L12 FeCu₃ (space group No. 221)
functional: EAM (force field)
remark: not the ground state
bulk modulus B: 130 GPa

Sn, (110) film, about 10 Å thick, with Ge for the outermost Sn
functional: GGA-PBEsol
mean distance to the closest neighbouring atom: 2.826 Å
geometric thickness (center to center of the outermost atoms): 7.640 Å
distance from a substituent to the closest unsubstituted atom of the slab: 2.761 Å

Li4Cl3Br (space group C2/m), (010) surface, 9.1 Å film
functional: DFT-LDA
remark: doubtful: it includes the strain energy of another functional's geometry
surface energy per unit area: 0.44 J/m^2

Au₂InSn(100) surface (space group No. 31), 6.1 Å thick
functional: r²SCAN
work function: 4.32 eV